| crystal | symmetry | functional | remark | result |
|---|---|---|---|---|
| Ag4HfF10 | I4/m, tetragonal | r2SCAN meta-GGA | has imaginary modes | most negative phonon frequency -128 cm^-1 |
| MgV3O9 | C2/c, monoclinic | r2SCAN meta-GGA | has imaginary modes | most negative phonon frequency -78 cm^-1 |
| tetragonal LaBiOS2 | - | r2SCAN+rVV10 | has imaginary modes | most negative phonon frequency -74 cm^-1; upper limit of the phonon spectrum 549 cm^-1; highest Γ-point LO phonon wavenumber 549 cm^-1 |
| InCr5S8 | P1 | r2SCAN meta-GGA | has imaginary modes | most negative phonon frequency -26 cm^-1; upper limit of the phonon spectrum 396 cm^-1; highest Γ-point LO phonon wavenumber 392 cm^-1 |
| LaBiO3 | P21/c, monoclinic | r2SCAN meta-GGA | has imaginary modes | most negative phonon frequency -20 cm^-1; upper limit of the phonon spectrum 572 cm^-1; highest Γ-point LO phonon wavenumber 572 cm^-1 |
| barium hexafluoroiridate(IV) (BaIrF6) | R-3m, rhombohedral | r2SCAN meta-GGA | has imaginary modes | most negative phonon frequency -47 cm^-1; upper limit of the phonon spectrum 633 cm^-1 |
| lead disulfide (PbS2) | Pnnm, orthorhombic | r2SCAN+rVV10 | has imaginary modes | most negative phonon frequency -69 cm^-1; upper limit of the phonon spectrum 490 cm^-1 |
| Ba3RhO6 | C2/m | r2SCAN meta-GGA | has imaginary modes | most negative phonon frequency -25 cm^-1; upper limit of the phonon spectrum 677 cm^-1 |
| Bi3InO7 | C2221, orthorhombic | r2SCAN meta-GGA | has imaginary modes | most negative phonon frequency -469 cm^-1 |
| AgZnCo2F8 | Cmmm, orthorhombic | r2SCAN+U | has imaginary modes | most negative phonon frequency -33 cm^-1; upper limit of the phonon spectrum 511 cm^-1 |
| SrLaMgNbO6 | I-4, tetragonal | r2SCAN meta-GGA | has imaginary modes | most negative phonon frequency -85 cm^-1; upper limit of the phonon spectrum 783 cm^-1 |
| Pb2TmSbO6 | R-3 | r2SCAN meta-GGA | has imaginary modes | most negative phonon frequency -12 cm^-1; upper limit of the phonon spectrum 752 cm^-1 |
| ordered Zr0.5Ti0.5O2 | P21/c, monoclinic | r2SCAN meta-GGA | has imaginary modes | most negative phonon frequency -168 cm^-1; upper limit of the phonon spectrum 795 cm^-1 |
| La2MgVO6 | R-3, rhombohedral | r2SCAN+U | has imaginary modes | most negative phonon frequency -476 cm^-1; upper limit of the phonon spectrum 728 cm^-1 |
| Ba2CaBi2CuF14 | C2/c, monoclinic | r2SCAN meta-GGA | has imaginary modes | most negative phonon frequency -24 cm^-1; upper limit of the phonon spectrum 500 cm^-1; highest Γ-point LO phonon wavenumber 500 cm^-1 |
| RbCaF3 | Pm-3m | r2SCAN meta-GGA | has imaginary modes | most negative phonon frequency -54 cm^-1; upper limit of the phonon spectrum 501 cm^-1; highest Γ-point LO phonon wavenumber 501 cm^-1 |
| cubic double perovskite Ba2ZnReO6 | - | r2SCAN meta-GGA | has imaginary modes | most negative phonon frequency -427 cm^-1 |
| YCu2ScO4 | P-3m1 | r2SCAN meta-GGA | has imaginary modes | most negative phonon frequency -19 cm^-1; upper limit of the phonon spectrum 737 cm^-1 |
| BaCa6O(PO4)4 | R-3m, rhombohedral | r2SCAN meta-GGA | has imaginary modes | most negative phonon frequency -46 cm^-1; upper limit of the phonon spectrum 1137 cm^-1; highest Γ-point LO phonon wavenumber 1137 cm^-1 |
| BaTaV2O8 | P1, triclinic | r2SCAN+U | has imaginary modes | most negative phonon frequency -42 cm^-1; upper limit of the phonon spectrum 997 cm^-1; highest Γ-point LO phonon wavenumber 977 cm^-1 |
| A15 Nb3Ga | Pm-3n | r2SCAN meta-GGA | has imaginary modes | most negative phonon frequency -54 cm^-1; upper limit of the phonon spectrum 207 cm^-1 |
| AuNb(PO4)2 | C2/m, monoclinic | r2SCAN meta-GGA | has imaginary modes | most negative phonon frequency -54 cm^-1; upper limit of the phonon spectrum 1242 cm^-1; highest Γ-point LO phonon wavenumber 1241 cm^-1 |
| MnF5 | Pnma, orthorhombic | r2SCAN+U+rVV10 | has imaginary modes | most negative phonon frequency -53 cm^-1; upper limit of the phonon spectrum 775 cm^-1; highest Γ-point LO phonon wavenumber 775 cm^-1 |
| cubic perovskite AgMgF3 | Pm-3m | r2SCAN meta-GGA | has imaginary modes | most negative phonon frequency -114 cm^-1; upper limit of the phonon spectrum 603 cm^-1; highest Γ-point LO phonon wavenumber 603 cm^-1 |
| NaN3 | R-3m | r2SCAN meta-GGA | has imaginary modes | most negative phonon frequency -38 cm^-1; upper limit of the phonon spectrum 2275 cm^-1; highest Γ-point LO phonon wavenumber 2274 cm^-1 |
| Sr3Sn2O7 | I4/mmm | r2SCAN meta-GGA | has imaginary modes | most negative phonon frequency -128 cm^-1; upper limit of the phonon spectrum 814 cm^-1; highest Γ-point LO phonon wavenumber 778 cm^-1 |
| Mn3Fe | Pmmm, orthorhombic | r2SCAN meta-GGA | has imaginary modes | most negative phonon frequency -95 cm^-1; upper limit of the phonon spectrum 290 cm^-1 |
| MgMnSi4O10 | P4/ncc, tetragonal | r2SCAN+U | has imaginary modes | most negative phonon frequency -89 cm^-1; upper limit of the phonon spectrum 1294 cm^-1 |
| Sr3Mn2MoO9 | P-3m1 | r2SCAN+U | has imaginary modes | most negative phonon frequency -98 cm^-1 |
| ordered In1.5Al0.5F3 | Fmmm, orthorhombic | r2SCAN meta-GGA | has imaginary modes | most negative phonon frequency -84 cm^-1; upper limit of the phonon spectrum 606 cm^-1; highest Γ-point LO phonon wavenumber 606 cm^-1 |
| SrCu2F11 | I4/mcm, tetragonal | r2SCAN meta-GGA | has imaginary modes | most negative phonon frequency -290 cm^-1 |
| CaLa2Ta2N6 | I4/mmm, tetragonal | r2SCAN meta-GGA | has imaginary modes | most negative phonon frequency -32 cm^-1; upper limit of the phonon spectrum 929 cm^-1; highest Γ-point LO phonon wavenumber 832 cm^-1 |